DFT results

- Cs6PtTe2 (Fm-3m): PBE volume per atom 50.2 Å³/atom
- hexagonal Y2Pt3Ge (P63/mmc, No. 194): r2SCAN formation enthalpy -1.14 eV per atom
- orthorhombic ZrMn2B2C (Cmmm, No. 65): PBE volume per atom 10.0 Å³/atom
- hexagonal CaHgSn (P63mc, No. 186): r2SCAN ρ 7.56 g/cm^3, E_hull (compound itself excluded from the hull) -58 meV/atom, cohesive energy (E_coh) 2.54 eV per atom, N(EF) 0.12 per eV per atom